Calculated properties

α-cristobalite SiO2(101) with 4.9 single silanols per nm², band of the bend of OH bonded to Hf and Si (one mode per cell) at the reacting site after the step Hf-O-H* + SiH(NMe2)3 → Hf-O-SiH(NMe2)2* + HNMe2 (earlier: HfCl4 binds at O-H and loses Cl as HCl, then H2O replaces the grafted group's Cl with OH, releasing HCl (three times)), 1.6 nm² cell | DFT (PBEsol) (remark: not checked against measurements; the product may have lower forms; rough, from few k-points) | absolute IR intensity A per cell (E ∥ surface, both directions summed): 210 km/mol